DFT results

| formula | space group | system | functional | ionization potential [eV] |
|---|---|---|---|---|
| Ba₂F₆Pb | Immm | (001) slab, film thickness 12.8 Å | DFT (PBEsol) | 5.3 |
| AlIn₂NP₂ | Imm2 | (010) slab, film thickness 9.8 Å | DFT (r2SCAN) | 4.7 |